| crystal | symmetry | system | theory | electron affinity χ [eV] |
|---|---|---|---|---|
| CaPtH4 (100) surface | Immm | slab thickness = 5.8 Å | DFT (r2SCAN) | 3.36 |
| Ca4N2ClI (11-20) surface | R-3m | slab thickness = 5.5 Å | DFT (PBEsol) | 2.34 |
| InSbSe3 (100) surface | Pnma | slab thickness = 5.0 Å | DFT (PBEsol) | 4.85 |
| InAlBP3 (100) surface | Pmn21 | slab thickness = 11.1 Å | HISS | 4.00 |